DFT results

crystal; space group; system; functional; remark; result
the reaction CHCHCC* → CCHCC* + H* on Si-terminated PtSi(011) (axes b < a < c); -; -; rev-vdW-DF2; not checked against measurements; reaction energy (each species adsorbed separately) 0.73 eV
SiO2(0001) (α-quartz, 9.7 geminal SiOH/nm²); -; ordered monolayer of the silanetriol C11H24O3Si (O-H* + R-Si(OH)3 → O-Si(OH)2R* + H2O, R = undec-10-enyl); r2SCAN+rVV10 on rev-vdW-DF2 geometries; "this kind of calculation missed its lab check; the silanes aren't cross-linked; at one density or more, includes a rearrangement of the surface"; packing density with the lowest energy per molecule (out of 3.25 and 4.87) 4.87 molecules/nm²
In-Ga-Zn oxide (amorphous, 4:1:1 metal atomic ratio); -; "In atom (bonded to 6 O; 3.82 Å from the defect) at interstitial H (charge -1; as H on metal; nearest metals In at 1.8 Å, In at 2.0 Å, In at 2.9 Å, In at 3.0 Å and Ga at 3.0 Å)"; r2SCAN; "such values missed their lab check, which had only other elements; a learned potential made the glass; usually not the lowest form at this charge"; "quadrupole coupling C_Q of ¹¹⁵In 270 MHz; field-gradient asymmetry η 0.59"
TiN(001)–amorphous HfO2–TiN(001) junction with O added at an areal density of 5.2 nm⁻²; -; "Hf atom (bonded to 6 O at 2.03 to 2.38 Å and 1 Cl at 2.64 Å; bonded to the added Cl; 3.5 Å into the amorphous HfO2 from the electrode's outer plane) at interstitial Cl (2.3 Å into the amorphous HfO2 from the electrode's outer plane) in a stack"; PBEsol ΔSCF on r2SCAN geometries; "atoms' shifts narrowly missed their lab check; one small model of the interface; the stack has a lower, rebuilt form; includes a wider rearrangement of the stack; the oxide's binding energies are probably too high"; difference of the Hf 4f binding energy from that of gaseous HfF4 (the solid's counted from the Fermi level, and the gas's from the vacuum level) -8.58 eV
hydroxylated (-111) surface of monoclinic HfO2 with 2.3 terminal and 2.3 bridging OH groups per nm²; -; "C atom (bonded to 3 H and C; one of 3 alike) of intact adsorbed AlEt3, adsorption density 0.76 nm⁻²"; r2SCAN ΔSCF on r2SCAN+rVV10 geometries; "its lab check passed, but had no case like this; a bond of the surface opens"; core-level C 1s binding energy (from the vacuum level of the adsorbate-free surface, calibrated to one measured line) 289.29 eV
Mo3Si; Pm-3n; H trapped at a vacancy of Si, H next to 3 Mo, including the vacancy's formation, H taken from H2 gas, removed Si referred to the pure element; r2SCAN; not checked against measurements; "solution energy (without zero-point energy) 3.40 eV; solution energy (with zero-point energy) 3.42 eV"
gas-phase dissociation ZrCl(NMe2) → Zr(NMe2) + Cl; -; -; B2GP-PLYP-D3(BJ)//ωB97X-D3(BJ); "not checked against measurements; a ground state's spin is unsure"; bond dissociation energy at 0 K 5.27 eV
insertion reaction SiH3N(CH3)2 + SiCl2 → CH3N(CH3)SiH2SiHCl2 in the gas phase; -; -; PW6B95-D3(BJ)//ωB97X-D3(BJ); the same calculation in ωB97M-V missed its lab check on activation energies; activation enthalpy at 298 K (from separated reactants, singlet path) 20.4 kJ/mol
cleavage of chlorine from surface-bound AlCl2, with AlCl and Cl both staying adsorbed, on θ-CuAl2(001) terminated by aluminum; -; -; RPBE//rev-vdW-DF2; -; activation barrier from the adsorbed reactant 0.35 eV
wurtzite AlN; -; (0001) film at +2% biaxial strain; r2SCAN+rVV10; not checked against measurements; "static permittivity perpendicular to c (at fixed strain) 8.11; static permittivity along c (at fixed strain) 9.54"
wet-chemical oxidation of the Ge-H bond in a GeH2(SiH3)-H cluster representing SiGe by aqueous HO2⁻; -; single-step oxidation in 1 M etchant, 3 extra water molecules treated explicitly; ωB97M-V/SMD//B3LYP-D4; "this method missed its lab check; B3LYP-D4 and ωB97M-V disagree, so the saddle may be misplaced; probably too high, as this functional overestimates saddles with a long O-O bond; ωB97M-V's barriers for Ge and SiGe are far above those from measured etch rates"; "gas-phase electronic part of the Gibbs energy barrier at 25 °C 91.2 kJ/mol; continuum solvation part of the Gibbs energy barrier at 25 °C 6.9 kJ/mol; zero-point part of the Gibbs energy barrier at 25 °C -4.4 kJ/mol; thermal enthalpy part of the Gibbs energy barrier at 25 °C 2.6 kJ/mol; entropic (-TΔS) part of the Gibbs energy barrier at 25 °C 41.4 kJ/mol"
β-silicon nitride; P63/m; Er replacing Si, defect charge of -1; r2SCAN; -; "on-site force constant of Er (softest direction) 22.4 eV/Å²; on-site force constant of Er (intermediate direction) 27.3 eV/Å²; on-site force constant of Er (stiffest direction) 33.7 eV/Å²"